We ran HSE06 on Ag3In2Sr (#191) and found that its calculated energy band gap is 0.00 eV.

We ran GGA-PBEsol on AlPdNb (#194) and found that its atomic volume is 15.5 Å3/atom.

We ran vdW-DF-cx on HfZrMo2Si2 (Cm) and found that its DOS within ~0.2 eV of E_F is 0.585 states/eV per atom.

When BiFeLa3 (#160) ((0001)-plane biaxial strain: +1%) is calculated with r²SCAN, the lowest ω_opt(Γ) (< 0 if imaginary) is -66.37 cm⁻¹.

When ordered AgZnInTe0.5Se2.5 (#1) is calculated with PET-OMat-S (machine-learned potential), the formation energy per atom is -0.47 eV atom⁻¹.

When Ca2LaTaO6 (C2/m) (+1.12% shear strain between [100] and [010]) is calculated with MACE-MPA-0 (machine-learned potential), the energy difference ΔE with respect to the unstrained lattice is 0.112 meV per atom and the stress in shear is 0.220 GPa.

When BiAl2SbO8 (#71) is calculated with SOGGA11 (remark: doubtful), the static k value is 12.6.

When ordered Hg0.5Zn0.5Se (#31) is calculated with TASK (remark: doubtful), the hole eff. mass (directional harmonic avg.) is 0.258 mₑ.

We ran HSE12s+SOC on Al2Ga5P3Sb4 (#160) ((0001)-plane biaxial strain: +3%) and found that its energy difference ΔE with respect to the unstrained lattice is 19.53 meV per atom and its average in-plane stress (tensile positive) is 3.948 GPa.

We ran optB88-vdW on Sn3TeSe8 (#166) (sheared by +1.5% between the [11-20] and [0001] axes) and found that its DOS within ~0.4 eV of E_F is 0.180 states/eV per atom.

We ran HSE06 on LuInSi2O7 (C2) and found that its calculated energy band gap is 5.40 eV.

We ran HSE06 on Ag2PdY3 (#12) and found that its DOS within ~0.4 eV of E_F is 0.559 states/eV per atom.